According to transition-state theory on r2SCAN+rVV10, the etch step (*Ge)2(*GeH)GeBr + HBr(g) → (*Ge)2GeBr2 + *GeH2 (HBr breaking the Ge-Ge dimer bond) on (2×1)-reconstructed Ge(100) surface with each dimer atom capped by a single H (1.28 nm² slab model) (remark: this method missed its lab check on barriers) has a log10 of the forward rate per vacant site (s⁻¹) from the gas at a reactant partial pressure of 1 Torr and 25 °C of -14.0, a log10 of the forward rate per vacant site (s⁻¹) from the gas at a reactant partial pressure of 1 Torr and 250 °C of -6.7, a log10 of the forward rate per vacant site (s⁻¹) from the gas at a reactant partial pressure of 1 Torr and 600 °C of -2.6, a log10 of the forward rate constant (s⁻¹) at 25 °C, starting from the adsorbed reactant of -8.0 and a log10 of the forward rate constant (s⁻¹) at 250 °C, starting from the adsorbed reactant of 0.8.
According to transition-state theory on HSE06-D3(BJ)//r2SCAN+rVV10 with a CCSD(T) cluster correction, the reaction O-AlMe2* + H2O2 → O-AlMe(OOH)* + CH4 (co-reactant's ligand exchange; following O-H* + AlMe3 → O-AlMe2* + CH4; the grafted Al is bonded to one O and one OH of the surface) on (101) surface of α-cristobalite SiO2 with 4.9 Q³ silanols per nm² (lateral cell size 1.63 nm²) (remark: r2SCAN+rVV10 missed its lab check on barriers) has a log10 of the gas-surface reaction rate per available site (s⁻¹) at a reactant partial pressure of 1 Torr and 100 °C of -0.9, a log10 of the gas-surface reaction rate per available site (s⁻¹) at a reactant partial pressure of 1 Torr and 200 °C of -0.4, a log10 of the gas-surface reaction rate per available site (s⁻¹) at a reactant partial pressure of 1 Torr and 300 °C of 0.0, a log10 of the gas-surface reaction rate per available site (s⁻¹) at a reactant partial pressure of 1 Torr and 400 °C of 0.2, a log_10 k(100 °C) for barrier crossing by the adsorbed reactant (k in s⁻¹) of 0.1 and a log_10 k(200 °C) for barrier crossing by the adsorbed reactant (k in s⁻¹) of 2.7.